* Zn2SnO4 (space group P4122), As on O's site, on the 8d site with 3 Zn + 1 Sn neighbours at a mean 2.04 Å: r2SCAN (remark: this charge state isn't settled) minimum As–O interatomic distance in charge state +1 2.00 Å, magnitude of the As displacement from its lattice site for defect charge +1 0.63 Å